Calculated properties

MACE-MPA-0 (machine-learned potential) gives a P-on-C substitution (next to 3 Si and 1 Sn) in trigonal ordered SnSi1.5Ge0.5C2 [P3m1] (site fraction 1/16) a substitution energy E_sub of -0.67 eV.
r2SCAN gives a Ge-on-P substitution in orthorhombic HfPN3 [Amm2] (site fraction 1/6) a substitution energy E_sub of 2.13 eV.
MACE-MPA-0 (machine-learned potential) gives As substituting for Te (next to 3 W) in WTiTe4 [P-6m2] (1 in 16) (remark: doubtful: it includes the strain energy of another functional's geometry) a substitution energy E_sub of 0.43 eV.
PBE predicts that a P-on-Te substitution (site 2 of 2) in rhombohedral IrSeTe [R3] (site fraction 1/8) has a substitution energy E_sub of -0.61 eV.
PBE predicts that a Cd-on-Al substitution (site 3 of 3) in monoclinic ZrAl3 [C2/m] (site fraction 1/24) has a substitution energy E_sub of 0.83 eV.
rev-vdW-DF2 gives a N-on-C substitution (next to 4 Si) in trigonal WSiC2 [P3m1] (site fraction 1/16) (remark: doubtful: it includes the strain energy of another functional's geometry) a substitution energy E_sub of -1.56 eV.
MACE-MPA-0 (machine-learned potential) gives a Ta-on-Ti substitution (site 1 of 2) in cubic ordered TiCoSb0.25As0.75 [P-43m] (site fraction 1/8) a substitution energy E_sub of 1.19 eV.
SevenNet-l3i5 (machine-learned potential) gives a Mg-on-Ag substitution in hexagonal SrAgAs [P63/mmc] (site fraction 1/8) a substitution energy E_sub of -0.15 eV.